In experiments on the (110) surface of ZnSe (F-43m), the ionisation energy is 6.82 eV ((110) face, photothreshold). DFT-LDA predicts that a (110)-oriented surface of zinc-blende ZnSe (space group F-43m, cubic) (film 5.9 angstroms in thickness) has an ionisation energy of 5.80 eV.
MS2 gives a Nb$_{Ta}^{0}$ center in ordered Ta$_{0.5}$Nb$_{0.5}$Ru$_{3}$ (space group P4/mmm, tetragonal) (32-site supercell, all Δμ = 0 relative to the elemental phases) (remark: doubtful: it includes the strain energy of another functional's geometry) a defect formation energy of 0.18 eV.
DFT (PBE) gives ordered Hf$_{0.5}$Zr$_{0.5}$N (space group C2/m, monoclinic) an average volume per atom of 12.0 Å3/atom.
r2SCAN meta-GGA gives orthorhombic platinum silicide an electronic density of states near the Fermi level (within about 0.2 eV) of 0.218 states/eV per atom.